Simulation summary

At the vdW-DF-C09 level, a neutral S vacancy defect (Vac_S) in ordered PtS0.5Se1.5 (Pm) (24-atom cell) (remark: doubtful: the average over energy may be far from the value at the Fermi level itself, and can even change the other way) shows a D(E) averaged from about 0.4 eV below to about 0.4 eV above EF of 0.299 states/eV per atom.
At the HSE06@PBE level, θ-Al2O3 (100) (C2/m) (5.8 Å film) shows an EA of 2.3 eV. As measured, Al2O3 (amorphous) has an electron affinity of 3 eV.
At the DFT (PBE) level, a neutral Ti vacancy defect (Vac_Ti) in TiNbO4 (I-4m2) (30-atom cell) (remark: doubtful) shows a D(E) averaged from about 0.4 eV below to about 0.4 eV above EF of 0.157 states/eV per atom.
At the DFT (PBEsol) level, NbWMo2 (Cmmm) shows an atomic volume of 16 Å3/atom.
According to HSE06 hybrid DFT, an ultrathin sheet of V2MoO8 has a calculated widest DOS gap near the Fermi level EF of 2.488 eV and a calculated highest occupied to lowest unoccupied eigenvalue gap of 2.488 eV.
At the DFT-LDA level, ordered Hf0.5Zr0.5S2 (C2/m) shows a calculated widest DOS gap near the Fermi level EF of 0.576 eV and a calculated highest occupied to lowest unoccupied eigenvalue gap of 0.576 eV.
At the DFT (PBE) level, a neutral Te-on-Mo antisite in MoSTe (P-3m1) (under +3% of biaxial strain in the (0001) plane (on the ordered crystal's own axes), 24-atom cell) shows a largest local spin magnetic moment μ_spin of 0.002 Bohr magnetons.
According to rVV10, the (10-10) surface of ZrN (P63/mmc) (11.0 Å film) has a calculated bandgap energy of 0.0 eV. In the lab, bulk ZrN (NaCl type, Fm-3m) shows a band gap of 0 eV (a metal, no gap).
According to DFT (PBE), the (10-10) surface of PtSb2 (P-3m1) (13.8 Å film) has a mean NN distance of 2.667 Å, a slab thickness between the outermost nuclei of 12.31 Å and a shortest interatomic distance of 2.643 Å.
At the DFT (PBE) level, PbSiGe2 (I-42d) shows an atomic volume of 27 Å3/atom.
At the revTPSS level, P at the C position (P_C) (next to 3 Mo and 3 W) in W2MoC3 (P-6m2) (16.7% P) shows a D(E) averaged from about 0.4 eV below to about 0.4 eV above EF of 0.221 states/eV per atom.
At the revPBE level, As substituting for Se (site 6 of 6) in PbHg2Zn3Se6 (Cm) (16.7% As) shows a calculated widest DOS gap near the Fermi level EF of 0.816 eV and a calculated highest occupied to lowest unoccupied eigenvalue gap of 0.000 eV.
At the DFT (PBEsol) level, TaW3Si8 (010) (Cmmm) (7.9 Å film) shows a calculated bandgap energy of 0.0 eV.
According to HSE06 hybrid DFT, BaPSe3 (P21/c) has a calculated smallest valence-to-conduction band gap at the same k-point of 3.136 eV.
At the DFT (PBEsol) level, Nb substituting for W in W (Im-3m) (6.25% Nb) shows a D(E) averaged from about 0.4 eV below to about 0.4 eV above EF of 0.444 states/eV per atom.
At the DFT (PBEsol) level, the (11-20) surface of ScInGaN3 (P3m1) (9.5 Å film) shows a mean NN distance of 2.056 Å, a slab thickness between the outermost nuclei of 8.279 Å and a shortest interatomic distance of 1.946 Å.
At the DFT (PBE) level, ordered Pt2Ge0.5Si0.5 (100) (C2/m) (10.0 Å film) shows a D(E) averaged from about 0.2 eV below to about 0.2 eV above EF of 0.287 states/eV per atom.
According to LDA (VWN), an ultrathin sheet of CdCl2-type MgCl2 (2 layers) has a calculated smallest valence-to-conduction band gap at the same k-point of 5.617 eV. In the lab, bulk MgCl2 (R-3m) shows a band gap of 9.2 eV.
According to DFT (PBEsol), the (110) surface of Sc4InN5 (C2/m) (12.1 Å film) has an EA of 3.0 eV.
According to PET-OMat-S (machine-learned potential), a neutral Ti vacancy defect (Vac_Ti) in TiN (P63/mmc) (48-atom cell, N-rich) has a defect formation enthalpy ΔHf of 1.0 eV.
At the r²SCAN+D3(BJ) level, a sheet of CdCl2 (R-3m) (1 layer) shows an EA of 3.7 eV.
At the LAK level, Y substituting for Sr in SrAl4 (I4/mmm) (1 in 5) (remark: doubtful: it includes the strain energy of another functional's geometry) shows a substitutional energy of 0.1 eV.
According to rSCAN, Cd4H5F3 (P-43m) has a directionally averaged hole effective mass (harmonic mean) of 0.481 m0.
At the revPBE level, Al substituting for Ge (site 2 of 3) in Ge3Si3N8 (Pm) (1 in 6) (remark: doubtful) shows a total spin moment ms of the cell of 0.446 Bohr magnetons and a largest local spin magnetic moment μ_spin of 0.131 Bohr magnetons.
According to EAM (force field), the (311) surface of Ru (Fm-3m) (9.2 Å film) has a γ_surf of 3.0 J/m^2.
At the DFT (PBEsol) level, Ni3PdGeSi3 (Pm) shows a ρ of 7.102 g/cm^3, a mean NN distance of 2.313 Å, an a-axis length of 5.305 Å, a unit-cell parameter b of 3.375 Å, a c of 5.738 Å and an interaxial angle β in the conventional cell of 90.05 deg.
According to PET-MAD-S 1.6 (machine-learned potential), HfSnS4 (Imma) has an E_f of -1.1 eV atom⁻¹.
At the MACE-MPA-0 (machine-learned potential) level, Pd3PtAl3Ge (R3) shows an elastic stiffness c44 of 53.68 GPa, a highest zone-center phonon frequency of the computed cell of 279.4 cm⁻¹, an energy of mixing ΔE_mix (reference states: Pd4Al3Ge and Pt4Al3Ge, both in space group R3) of -26.51 meV per atom, a νH of 0.326, a longitudinal sound velocity vl (polycrystalline) of 4.775 km s⁻¹ and a transverse sound velocity vt of the polycrystalline aggregate of 2.428 km s⁻¹.
According to DFT (PBEsol), a neutral Si vacancy (site 5 of 6) in SnSi11 (P-4m2) (24-atom cell, Sn-rich) has a defect formation enthalpy ΔHf of 3.1 eV.
At the DFT-LDA level, WMo2 (001) (Fmmm) (13.3 Å film) shows a D(E) averaged from about 0.2 eV below to about 0.2 eV above EF of 0.757 states/eV per atom.
At the DFT-LDA level, the (010) surface of Ca2AgSi (Amm2) (7.8 Å film) shows a D(E) averaged from about 0.2 eV below to about 0.2 eV above EF of 0.606 states/eV per atom.
According to DFT (PBE), MgHg2 (110) (I4/mmm) (5.5 Å film) has a γ_surf of 0.3 J/m^2.